DFT results

| Compound | Space group | System | Functional | Remark | Result | experiment |
|---|---|---|---|---|---|---|
| PtSSe | - | sheet | HSE06@PBE | doubtful: the k-points may have missed a band edge, or a crossing of bands | valence band maximum below the vacuum level 6.82 eV | - |
| tetragonal TiNiSi(100) slab | P4/nmm, #129 | thickness t = 5.4 Å | DFT (PBE) | - | calculated E_gap 0.00 eV | - |
| rhombohedral ordered Mg0.5Zn0.5Se(11-20) slab | R3m, #160 | thickness t = 8.1 Å | DFT-LDA | - | mean nearest-neighbor separation 2.403 Å; film thickness (nucleus to nucleus) 6.646 Å; smallest interatomic separation 2.342 Å | - |
| Co | - | thin (111)-oriented layer, thickness ≈ 14 Å, Rh substituted for the outermost Co | DFT (PBE) | - | mean nearest-neighbor separation 2.485 Å; separation of the outermost nuclei along the surface normal 12.43 Å; nearest-neighbor distance between a substituted site and the rest of the film 2.595 Å | - |
| rhombohedral ordered Hf0.5Zr0.5C | R-3m, #166 | - | revPBE | - | mean density of states in a window of roughly ±0.4 eV centred on E_F 0.156 states/eV per atom | - |
| NbMoSe4 | P-6m2 | neutral Se vacancy (next to 3 Mo), 24-atom cell, from the pure elements | DFT-LDA | doubtful: it includes the strain energy of another functional's geometry | defect formation enthalpy ΔH_f 3.61 eV | - |
| tetragonal ordered Ta0.5Nb0.5C | P4/mmm, #123 | neutral Nb vacancy, 32-atom cell, chemical potentials of the pure elements | DFT (r2SCAN) | doubtful | defect formation enthalpy ΔH_f 4.07 eV | - |
| CoPd2Ni3 | Amm2 | (010) surface, 3.7 Å film | DFT (r2SCAN) | - | mean density of states in a window of roughly ±0.2 eV centred on E_F 0.952 states/eV per atom; near-E_F spin polarization -65.38 %; maximum local spin moment 2.193 μ_B | - |
| orthorhombic CdHg2S3 | Cmc21, #36 | - | DFT (r2SCAN) | - | mean atomic volume 25.8 Å³ per atom | - |
| monoclinic Cd2Hg3Se2Te3(010) slab | Cm, #8 | thickness t = 9.2 Å | PBE+D4 | doubtful: it includes the strain energy of another functional's geometry | γ_surf 0.30 J/m² | - |
| VW | Cmmm | (010) surface, 4.4 Å film | DFT (PBEsol) | - | vacuum work function 4.75 eV | - |
| orthorhombic Y2Re2AlSb | Amm2, #38 | - | DFT (PBEsol) | - | mean atomic volume 20.5 Å³ per atom | - |
| tetragonal PbSnO2 | I-4m2, #119 | - | rVV10 | - | mean atomic volume 19.7 Å³ per atom | - |
| rhombohedral SrTiO3 | R3m, #160 | neutral Sr vacancy, 35 atoms per supercell | DFT (PBEsol) | - | average nearest-neighbor outward relaxation at the defect site 0.079 Å; largest displacement of a host atom 0.100 Å | - |
| rhombohedral Pb4Sn4S4TeSe3 | R3m, #160 | - | DFT (PBEsol) | - | mean atomic volume 26.4 Å³ per atom | - |
| monoclinic LiCa4GaAs4 | Cm, #8 | neutral Ca vacancy (6-fold site), 30-atom cell, chemical potentials of the pure elements | PW91 | doubtful: it includes the strain energy of another functional's geometry | defect formation enthalpy ΔH_f 4.27 eV | - |
| Hf4TiSnSi2O16 | P-4m2 | - | DFT (r2SCAN) | doubtful: it includes the strain energy of another functional's geometry | E_form -3.27 eV per atom | - |
| HfZrS4 | P21/m | - | PBE+D3(BJ) | - | harmonic average of the effective mass of holes over crystal directions 0.640 m₀ | - |
| hexagonal VMoN2 | P63/mmc, #194 | neutral N vacancy, 32-atom cell, chemical potentials of the pure elements | DFT-LDA | - | defect formation enthalpy ΔH_f 3.04 eV | - |
| ordered Ba0.5Sr0.5O | - | thin (11-20)-oriented layer, slab thickness ca. 8 Å, Miller indices {110} in the underlying cubic lattice, Ca substitution at the outermost Ba positions | HSE06@PBE | - | valence band maximum below the vacuum level 4.56 eV | - |
| WAs2 | C2/m | - | revPBE | - | mean density of states in a window of roughly ±0.2 eV centred on E_F 0.401 states/eV per atom | - |
| monoclinic ordered InAs0.5Sb0.5(010) slab | Cm, #8 | thickness t = 5.7 Å | DFT (PBEsol) | - | vacuum work function 4.42 eV | - |
| Bi2Te3-type In2Te3 | R-3m, #166 | - | PBE+D3(BJ) | - | a 4.284 Å; length of lattice vector c 28.29 Å; crystal density 6.783 g/cm3; mean nearest-neighbor separation 2.950 Å; mean layer spacing 9.431 Å | a = 4.27, c = 29.65 Å (tetradymite type, high-pressure phase); In2Te3 (F-43m): density = 5.8 g/cm³ |
| monoclinic Os2P2NCl | Pc, #7 | - | hybrid DFT (HSE06) | - | calculated E_g (direct) 1.237 eV | - |